First-principles data

AgPbTeF in P4/nmm by SevenNet-l3i5 (machine-learned potential) => ΔEf -1.01 eV atom⁻¹
BeCd2Hg2Se5 in I-4m2 by PET-OMat-S (machine-learned potential) => ΔEf -0.43 eV atom⁻¹